Simulation summary

Formula	Case	Theory	Shortest Co–C separation, defect charge -2 [Å]	Magnitude of the Co displacement from its lattice site for defect charge -2 [Å]
diamond (C)	Co on a lattice site	r²SCAN	1.76	0.00